{"formula": "tetragonal SnCd2S2Se", "sg": "I4mm", "case": "(110) in-plane biaxial strain of -0.75%", "xc": "DFT (LDA)", "mean density of states in a window of roughly ±0.2 eV centred on EF [states/eV per atom]": 0.159}